Computed values

At the DFT-r2SCAN level, orthorhombic GaCsP2 in #19 shows a lattice thermal conductivity in its best direction at 300 K by the Boltzmann equation in r2SCAN of 1.88 W/(m K). According to DFT-r2SCAN, TaBO4 in I41/amd (temperature: 300) has a lattice thermal conductivity in its best direction at 300 K by the Boltzmann equation in r2SCAN of 51.99 W/(m K), a mean lattice thermal conductivity with one isotope of each element at 300 K by the Boltzmann equation in r2SCAN of 46.29 W/(m K), a share of the heat-carrying phonons' scattering that is by four-phonon collisions at 300 K by the Boltzmann equation in r2SCAN of 2.2 %, a free path beyond which half of the heat is carried at 300 K by the Boltzmann equation in r2SCAN of 182.5 nm, a lattice thermal conductivity along a at 300 K by the Boltzmann equation in r2SCAN of 43.20 W/(m K) and a lattice thermal conductivity along b at 300 K by the Boltzmann equation in r2SCAN of 43.20 W/(m K).